Q: What does PET-OMat-S (machine-learned potential) give for HfTiN2 [P4/mmm]?
A: The formation energy per atom is -1.78 eV per atom.

Task: estimate the MACE-MPA-0 (machine-learned potential) result for CdN2RbY [P222].
Answer: formation energy per atom -0.22 eV per atom

Task: estimate the MACE-MPA-0+D3(BJ) (machine-learned potential) result for a sheet of ClHf2I3P4Zr2.
Answer: formation energy per atom -0.89 eV per atom

Task: estimate the SevenNet-l3i5+D3(BJ) (machine-learned potential) result for a sheet of SnSb2Se2Te2 [R3m] (1 layer).
Answer: formation energy per atom -0.20 eV per atom

Q: What does WC give for gamma-AlLiO2 (remark: doubtful: it includes the strain energy of another functional's geometry)?
A: The formation energy per atom is -2.73 eV per atom.
In experiments on AlLiO2 (P41212), the formation enthalpy is -1188.7 kJ/mol, or -3.0799 eV/atom (γ, 298.15 K, solution calorimetry).

Q: What does SevenNet-0 (machine-learned potential) give for Cl3Cs2HgI3Pd [Fmm2]?
A: The formation energy per atom is -1.08 eV per atom.

Q: What does DFT (PBEsol) give for NiSbZn [F-43m]?
A: The formation energy per atom is -0.23 eV per atom.

Q: What does DFT (PBEsol) give for C5PbSi4 [R3m]?
A: The formation energy per atom is 0.24 eV per atom.

Q: What does MACE-MPA-0 (machine-learned potential) give for CdMg8O10Zn [C2/m]?
A: The formation energy per atom is -2.50 eV per atom.

Task: estimate the DFT (PBEsol) result for Al4LaO12Y3 [Im-3m].
Answer: formation energy per atom -3.32 eV per atom

Q: What does DFT (PBEsol) give for ordered Hg0.5Zn0.5Te [P3m1]?
A: The formation energy per atom is -0.19 eV per atom.

Q: What does DFT (PBE) give for Al5AsP2Sb2 [P1]?
A: The formation energy per atom is -0.38 eV per atom.

Task: estimate the PBE+D3(BJ) result for a sheet of Sb2Te3 [R-3m] (layer number N = 1).
Answer: formation energy per atom -0.03 eV per atom

Q: What does DFT (PBE) give for Al6As5P [P31m]?
A: The formation energy per atom is -0.50 eV per atom.

Q: What does DFT (LDA) give for ordered Hf0.5Zr0.5B2 [Immm] (remark: doubtful: it includes the strain energy of another functional's geometry)?
A: The formation energy per atom is -1.09 eV per atom.

Task: estimate the DFT (r2SCAN) result for ordered Cd0.25Zn0.75O [Pm].
Answer: formation energy per atom -1.51 eV per atom

Q: What does DFT (PBEsol) give for AgF4La [R-3m]?
A: The formation energy per atom is -2.99 eV per atom.

Task: estimate the PBE+D3(BJ) result for LiGaS2 [R3m].
Answer: formation energy per atom -1.02 eV per atom

Task: estimate the PET-OMat-S (machine-learned potential) result for AlAsGaSb [Cm].
Answer: formation energy per atom -0.26 eV per atom

Task: estimate the DFT (PBE) result for GeHfO4 [P6_3mc].
Answer: formation energy per atom -2.49 eV per atom

Task: estimate the SevenNet-0 (machine-learned potential) result for NaNbO2 [P6_3/mmc].
Answer: formation energy per atom -2.21 eV per atom

Task: estimate the DFT (LDA) result for a sheet of Se4SnV [P2/m] (layer number N = 1) (remark: doubtful: it includes the strain energy of another functional's geometry).
Answer: formation energy per atom -0.37 eV per atom

Q: What does DFT (PBE) give for NiSi2 [Fm-3m]?
A: The formation energy per atom is -0.35 eV per atom.
As measured, it has a formation enthalpy of -92.9 kJ/mol, or -0.321 eV/atom (298 K).

Task: estimate the PET-MAD-S 1.6+D3(BJ) (machine-learned potential) result for GaInSSe [R3m].
Answer: formation energy per atom -0.69 eV per atom